Crystal & Space group & Case & Theory & Result \\
\hline
thallium calcium uranium selenide (Tl₃Ca₂USe₆) & C2/m, no. 12 & - & r2SCAN+rVV10 & effective mass of electrons at an angle of 15° to the crystallographic c axis 4.7 m0; effective mass of electrons along the crystallographic b axis 5.3 m0; effective mass of conduction electrons along a direction inclined 15° to the reciprocal lattice vector a* 7.5 m0 \\
Ba$_{3}$Pt$_{4}$In$_{4}$ & Immm, #71 & - & r2SCAN & interband ε$_{2}$ averaged over 800–2500 nm 26 \\
Ir$_{2}$AgZn$_{9}$ & P4/mmm, #123 & 193Ir Mössbauer spectrum & r2SCAN & Ir isomer shift relative to Ir metal -0.80 mm/s \\
UOICl & R3m, #160 & - & HSE06 & theoretical VBM–CBM gap 1.9 eV \\
VMo$_{2}$NiP$_{4}$ & P$\bar{3}$m1, #164 & - & r2SCAN & formation energy from the elements -0.7 eV/atom \\
Na$_{2}$PbUO$_{6}$ & R3, #146 & - & HSE06 & theoretical VBM–CBM gap 2.9 eV \\
La$_{5}$Y$_{11}$O$_{24}$ & P1, #1 & - & r2SCAN shifted to the HSE06 gap & direct optical absorption onset E$_{onset}$ at 1 μm⁻¹ 5.31 eV; theoretical excess of the optical onset over the energy gap 0.22 eV; direct optical absorption onset E$_{onset}$ at 10 μm⁻¹ 6.08 eV; linear absorption coefficient (direct transitions, 589 nm) 0.00 per μm; maximum theoretical PV efficiency for a 0.5-micrometer-thick absorber (direct absorption only) 0.0 % \\
Cs$_{2}$NpO$_{4}$(O$_{2}$) & Immm, #71 & - & r2SCAN & DOS effective mass m$_{d}$* of the conduction band 26 m0; effective density of states at the conduction band edge at 300 K 3.4e+21 cm⁻³; E(next same-spin CB) − E(lowest CB) 0.47 eV; valence-band hole effective mass 35 m0; density of states effective mass of holes 16 m0; VB effective density of states at 300 K 1.6e+21 cm⁻³ \\
Fr2SiB4O9 & C2 & - & HSE06 & theoretical VBM–CBM gap 6.0 eV \\
LiRuTeO$_{6}$ & P4$_{2}$nm, #102 & - & r2SCAN & m$_{h}$* (ab plane) 6.1 m0; hole effective mass along c 3.8 m0 \\
Rb3Zn2CoF9 & P-3m1 & - & HSE06 & theoretical smallest direct band-gap energy E$_{g}$,dir 5.17 eV \\
PrMo$_{2}$SbO$_{9}$ & C2/c, #15 & - & r2SCAN & mean Bader charge on praseodymium atoms 2.38 e; mean Bader charge on molybdenum atoms 2.75 e; mean Bader charge on antimony atoms 2.02 e; mean Bader charge on oxygen atoms -1.10 e \\